| Formula | Symmetry | Theory | Result | experiment |
|---|---|---|---|---|
| Ba2HoTaO6 | Fm-3m | r²SCAN | nearest-neighbour Ta–O distance 1.99 Å; nearest-neighbour Ho–O distance 2.22 Å; nearest-neighbour Ba–O distance 2.99 Å | - |
| ReB2-type MnB2 | #194 | r²SCAN | net spin moment 0.00 Bohr magnetons per atom | MnB2 (AlB2 type, P6/mmm): saturation moment per atom 0.0633 μB |
| NiSc3I3 (nickel scandium iodide) | #11 | r2SCAN+rVV10 | E_form -0.99 eV/atom | - |
| In2BiAs | I-42d | r2SCAN+rVV10 | theoretical energy gap including spin-orbit interaction 0.00 eV | - |
| ScZr2Co | Pnma | r²SCAN | Vzz at the Sc nucleus -2.27 ×10²¹ V/m²; EFG asymmetry (Sc) 0.45; Sc NQCC (absolute value) 12.1 MHz; highest zero-field quadrupole resonance frequency of the Sc nuclei 2.53 MHz; Vzz at the Zr nucleus 4.93 ×10²¹ V/m²; EFG asymmetry (Zr) 0.92 | - |
| KNd3Te8 | P21/c | r2SCAN+rVV10 | 3p orbital population per K atom (occupied states) 6.0; mean energy of the filled potassium 3p states measured from the valence band edge -13.98 eV; 5d orbital population per Nd atom (occupied states) 2.0; 5s orbital population per Te atom (occupied states) 1.8; mean energy of the filled tellurium 5s states measured from the valence band edge -10.66 eV; 5p orbital population per Te atom (occupied states) 4.4 | - |
| La6Sn2AsSe3 | #12 | r2SCAN+rVV10 | absorption cross section per particle volume (C_abs/V) for a small sphere immersed in water, 400 to 700 nm 15 μm²/μm³; absorption cross section per particle volume (C_abs/V) for a small sphere immersed in water, 700 to 1350 nm 8.1 μm²/μm³ | - |
| Mn-Ru-Rh compound Mn2RuRh | #123 | r²SCAN | average Bader volume per Mn atom 10.2 Å³; average Bader volume per Ru atom 17.0 Å³; average Bader volume per Rh atom 17.1 Å³ | - |